Simulation summary

β-Si₃N₄(0001) surface with 6.0 NH₂/nm² and 6.0 NH/nm², reaction N-H* + Sn(tBu)(NMe2)3 → N-Sn(tBu)(NMe2)2* + HNMe2 (first ligand exchange), simulation cell of area 1.50 nm²; HSE06-D3(BJ)//r²SCAN+rVV10 (remark: not checked against measurements; includes a rearrangement after desorption); desorption energy of the gaseous product -0.84 eV
amorphous SiO2 with 4.1 OH per nm², reaction O-H* + O-La(OH)2* → (O)2La(OH)* + H2O (condensation; following O-H* + LaCp3 → O-La(C5H5)2* + CpH and then O-La(C5H5)2* + H2O → O-La(C5H5)(OH)* + CpH and then O-La(C5H5)(OH)* + H2O → O-La(OH)2* + CpH; the grafted La is bonded to two O and three OH of the surface), 1.45 nm² cell; RPBE//r²SCAN+rVV10 (remark: not checked against measurements; one patch of a glass that a learned potential made; other bonds change too); desorption energy of the gaseous product 0.60 eV
pristine α-Al₂O₃(11̄02), etch step *Al + *OH + HCl(g) → *Al-Cl + H2O(g) (HCl turning OH into H2O; once the site has reacted with 1 HCl), in-plane cell area of 1.22 nm²; r²SCAN+rVV10 (remark: not checked against measurements; includes a rearrangement after desorption); desorption energy of the gaseous product 1.38 eV
amorphous InGaZnO4 with 6.9 OH per nm², reaction O-H* + O-GaEt2* → (O)2GaEt* + C2H6 (later ligand exchange; following O-H* + GaEt3 → O-GaEt2* + C2H6; the grafted Ga is bonded to two O of the surface), 1.16 nm² cell; rev-vdW-DF2//r²SCAN+rVV10 (remark: not checked against measurements; includes a rearrangement after desorption; one patch of a glass that a learned potential made); desorption energy of the gaseous product -0.95 eV
(110) surface of silicon with every outermost atom terminated by a single hydrogen atom, etch step (*Si)SiCl3 → *SiCl + SiCl2(g) (SiCl2 leaving; once the site has reacted with 2 HCl), in-plane cell area of 1.25 nm²; rev-vdW-DF2//r²SCAN+rVV10 (remark: r2SCAN+rVV10 missed its lab check on desorption; may include the relief of strain in an etched pit; other bonds change too); desorption energy of the gaseous product 0.40 eV
unpassivated hexagonal La₂O₃(0001), etch step *OH + *OH → *O + H2O(g) (H2O forming from OH and a neighbouring OH; once the site has reacted with 2 HF), in-plane cell area of 1.20 nm²; r²SCAN+rVV10 (remark: not checked against measurements; other bonds change too); desorption energy of the gaseous product 0.81 eV
clean InP(110) surface, etch step *In + *PH2 + HBr(g) → *In-Br + PH3(g) (HBr turning PH2 into PH3; once the site has reacted with 2 HBr), cell area 1.47 nm²; HSE06-D3(BJ)//r²SCAN+rVV10 (remark: not checked against measurements; a better way to the gas may need less; the reference surface relaxed to a lower form); desorption energy of the gaseous product 1.34 eV
clean rutile-type SnO₂(110), etch step *Sn + *OH + HBr(g) → *Sn-Br + H2O(g) (HBr turning OH into H2O; once the site has reacted with 1 HBr), in-plane cell area of 1.29 nm²; RPBE//r²SCAN+rVV10 (remark: not checked against measurements; a better way to the gas may need less; sensitive to the slab's thickness); desorption energy of the gaseous product 1.35 eV
amorphous Ta₂O₅ with 4.7 OH/nm², reaction O-H* + O-Ti(OiPr)3* → (O)2Ti(OiPr)2* + iPrOH (later ligand exchange; following O-H* + Ti(OiPr)4 → O-Ti(OiPr)3* + iPrOH; the grafted Ti is bonded to two O and one OH of the surface), surface supercell of 1.27 nm²; ωB97M-V//r²SCAN+rVV10 (remark: not checked against measurements; one patch of a glass that a learned potential made); desorption energy of the gaseous product 1.88 eV